| Crystal | Space group | System | measured | Method | Remark | Result |
|---|---|---|---|---|---|---|
| 1T-tin diselenide | P-3m1 | - | - | PBE+D3(BJ) | - | bulk modulus B 34 GPa |
| titanium nitride | - | (1 1 0) surface plane, thickness t = 7.5 Å | bulk TiN (rock-salt (B1), Fm-3m): band gap = 0 eV (a metal, no gap) | DFT (PBE) | - | calculated E_g 0.0 eV |
| gold | - | (1 1 1) surface plane, thickness t = 21.2 Å | Au (Fm-3m): mean surface energy = 1.4 J/m² (solid-vapor) | WC | - | specific surface energy 1.0 J/m^2 |
| VSiC2 | P3m1 | (11-20) surface plane, thickness t = 7.8 Å | - | DFT (PBE) | - | conduction band minimum below the vacuum level 4.1 eV |
| Sn4SiGe3O16 | Imm2 | - | - | DFT-LDA | doubtful: it includes the strain energy of another functional's geometry | formation energy from the elements -2.0 eV/atom |
| InGa2Al2P5 | Pm | - | - | MACE-MPA-0+D3(BJ) (machine-learned potential) | - | formation energy from the elements -0.4 eV/atom |
| diamond (carbon) | - | (1 1 1) surface plane, film thickness: 16.5 Å, termination: H | - | r2SCAN meta-GGA | - | ionisation energy 3.5 eV |
| delta-MoN | P63mc | - | - | revPBE | - | density of electronic states g(E) within roughly 0.4 eV on either side of the Fermi level 0.413 states/eV per atom |
| LaCo3NiZn | P-6m2 | - | - | DFT (PBEsol) | - | cell volume per atom 14 Å^3/atom |
| RhCuAl6 | P4/mmm | tin at the aluminum position (SnAl) (next to 9 Al and 4 Rh), substituted fraction x = 1/24 | - | DFT (PBEsol) | - | cell length a 2.817 Å; cell length c 15.29 Å; average of the 13 shortest interatomic distances from the doping site 2.871 Å; ΔV_atom/V_atom 1.452 % |
| GaAlTeO6 | P-421m | (1 0 0) surface plane, thickness t = 4.6 Å | - | r2SCAN meta-GGA | - | calculated E_g 2.6 eV |
| CsCl-type MnHg | Pm-3m | neutral Hg vacancy, 32-atom cell, Hg-rich | - | PET-OMat-S (machine-learned potential) | - | defect formation energy 0.9 eV |
| MgGeNSb | P3m1 | neutral Ge vacancy, 36-atom cell | - | DFT (PBEsol) | doubtful: the result may have an error that comes from the set-up or the analysis | average nearest-neighbor outward relaxation at the defect site 0.270 Å |
| TaMoCo2 | Pmmm | - | - | SevenNet-0 (machine-learned potential) | - | formation energy from the elements -0.1 eV/atom |
| stishovite (silica) | P42/mnm | (0 0 1) surface plane, thickness t = 8.1 Å | SiO2 (amorphous): ionisation energy = 9.4 eV | PW91 | - | ionisation energy 6.7 eV |
| SnGe2Te3 | Cm | (010) surface, 8.6 Å film | - | DFT (PBE) | - | specific surface energy 0.2 J/m^2 |
| wurtzite tin carbide | - | neutral tin on the carbon site (SnC), supercell size: 36 atoms, chemical potential limit: C-rich | - | r2SCAN meta-GGA | doubtful: it includes the strain energy of another functional's geometry | defect formation energy 1.3 eV |
| Sn4Ge4SSe5Te2 | Pm | - | - | rev-vdW-DF2 | - | calculated E_g 0.6 eV |
| titanium orthosilicate | Cmmm | fluorine at the oxygen position (FO) (next to 1 Si and 2 Ti), F doping level: 25% | - | DFT (PBE) | doubtful | M_tot per cell 0.400 μB; maximum local spin moment 0.279 μB |
| NbMo | Cmmm | - | - | DFT (PBE) | - | cell volume per atom 17 Å^3/atom |
| AlGa2As3 | P3m1 | (11-20) surface plane, thickness t = 4.0 Å | - | HSE06@PBE | - | calculated E_g 2.4 eV |
| Pd2GeSi | Pmn21 | (1 0 0) surface plane, thickness t = 7.0 Å | - | r2SCAN meta-GGA | - | workfunction 4.6 eV |
| MoReSn2S8 | Pmm2 | neutral rhenium on the tin site (site 1 of 2), 24-atom supercell, referenced to the pure elements | - | PET-OMat-S (machine-learned potential) | doubtful: it includes the strain energy of another functional's geometry | defect formation energy -0.7 eV |
| chromium nitride | I4/mmm | neutral missing nitrogen atom (VN), supercell size: 32 atoms, chemical potential limit: Cr-rich | - | DFT (PBE) | - | defect formation energy 0.3 eV |
| gallium antimonide | - | neutral lithium interstitial defect (Li_i), supercell size: 32 atoms, chemical potential limit: Ga-rich | - | DFT (PBE) | doubtful | defect formation energy -0.5 eV |
| antifluorite Mg2Ge | Fm-3m | - | formation enthalpy = -114 kJ/mol | PET-OMAD-S (machine-learned potential) | - | formation energy from the elements -0.3 eV/atom |
| TiZnTe4 | P2/m | (100) surface, 5.9 Å film | - | DFT (PBEsol) | - | workfunction 5.2 eV |
| Si3GeSn2 | P1 | - | - | HSE06 hybrid DFT | - | calculated maximum bandgap in the neighbourhood of the Fermi energy 0.504 eV; calculated HOMO-LUMO energy gap ΔE_HL 0.504 eV |
| Pb2SSe | R-3m | (11-20) surface plane, thickness t = 8.6 Å | - | DFT (PBEsol) | - | conduction band minimum below the vacuum level 3.5 eV |
| InB2N3 | P3m1 | zinc at the indium position (ZnIn) (site 2 of 2), substituted fraction x = 1/8 | - | DFT-LDA | doubtful: it includes the strain energy of another functional's geometry | energy of substitution -2.2 eV |
| Y2Re4SiGeC2 | Amm2 | - | - | optB88-vdW | - | density of electronic states g(E) within roughly 0.4 eV on either side of the Fermi level 0.535 states/eV per atom |
| Ga4TeSSe2 | P3m1 | Br substituting for S, 1 in 4 | - | revPBE+D3 | doubtful: the moment doesn't fit the electron count, so bands are partly filled on this k-mesh | M_tot per cell 0.554 μB; maximum local spin moment 0.089 μB |